DFT results

Formula & Symmetry & Case & Functional & Remark & Highest Γ-point phonon frequency [cm⁻¹] \\
\hline
Co$_{2}$Cu$_{2}$Fe$_{3}$ & C2/m & - & MACE-MPA-0 (machine-learned potential) & without LO-TO splitting & 242 \\
Al$_{3}$In$_{4}$NP$_{6}$ & R3m & - & PET-OMat-S (machine-learned potential) & without LO-TO splitting & 498 \\
NbCu2 & Immm & - & r2SCAN & without LO-TO splitting & 231 \\
Hf$_{2}$Rh$_{2}$Zn & Immm & - & SevenNet-l3i5 (machine-learned potential) & without LO-TO splitting & 245 \\
Al3S4 & P-43m & - & MACE-MPA-0 (machine-learned potential) & without LO-TO splitting & 391 \\
AlCoFe$_{6}$ & P4/mmm & - & SevenNet-l3i5 (machine-learned potential) & without LO-TO splitting & 363 \\
S$_{2}$SnWY$_{4}$ & P2/m & - & PET-OMAD-S (machine-learned potential) & without LO-TO splitting & 315 \\
BiMgPb$_{2}$Sb & Cmc2$_{1}$ & - & PBEsol & without LO-TO splitting & 200 \\
Mg$_{2}$O$_{4}$Sn & I-42d & - & PBEsol & without LO-TO splitting & 680 \\
Y2Pd6In & P-3m1 & - & SevenNet-0 (machine-learned potential) & without LO-TO splitting & 213 \\
Ge$_{3}$PbSSe$_{3}$ & Cm & - & PET-OMat-S (machine-learned potential) & without LO-TO splitting & 221 \\
Ca2NbIrO6 & Fm-3m & - & r2SCAN & without LO-TO splitting & 892 \\
AgScSeTe & R3m & - & PBEsol & without LO-TO splitting & 213 \\
AgGaNiSc & F-43m & - & PET-OMat-S (machine-learned potential) & without LO-TO splitting & 232 \\
BiO$_{6}$Sc$_{3}$ & R-3 & - & MACE-MPA-0 (machine-learned potential) & without LO-TO splitting & 586 \\
AuZrP2 & P4/nmm & - & PBEsol & without LO-TO splitting & 328 \\
Al$_{3}$Ga$_{3}$InP$_{7}$ & R3m & - & PET-OMAD-S (machine-learned potential) & without LO-TO splitting & 456 \\
CaHfO$_{6}$Pb$_{2}$ & P4mm & - & MACE-MPA-0 (machine-learned potential) & without LO-TO splitting & 705 \\
Al$_{3}$Fe$_{4}$Ge & P4/mmm & - & PET-OMat-S (machine-learned potential) & without LO-TO splitting & 337 \\
CdGa$_{2}$O$_{6}$Si & R3 & - & MACE-MPA-0 (machine-learned potential) & without LO-TO splitting & 760 \\
AgCo$_{2}$Ta$_{2}$ & P4/mbm & - & PET-OMat-S (machine-learned potential) & without LO-TO splitting & 286 \\
C$_{8}$H$_{6}$N$_{2}$S$_{6}$ & P2$_{1}$/c & at 1 GPa & PET-OMat-S+D3(BJ) (machine-learned potential) & without LO-TO splitting & 3104 \\
ordered In$_{0.8}$Ga$_{0.2}$P & I-4 & - & LDA & without LO-TO splitting & 361 \\
MgN$_{4}$Sn$_{3}$ & Pm-3m & - & PET-OMat-S (machine-learned potential) & without LO-TO splitting & 394 \\